a shorted capacitor of polar (Pca21) Hf0.5Zr0.5O2 (001) between Ti-ended TiN(111) electrodes, 8 cation planes thick, ordered alloy, rock-salt TiN strained to fit the film, abrupt single-domain model, polarization counted from cubic fluorite, with Ta in place of the metal of the electrode's first plane at its top interface
functional: RPBE on r2SCAN+rVV10 geometries
remark: not checked against measurements; such voltages were far off in lab checks, mostly with the wrong sign
top-minus-bottom electron barrier asymmetry at D = 0, expressed as a voltage: 0.45 V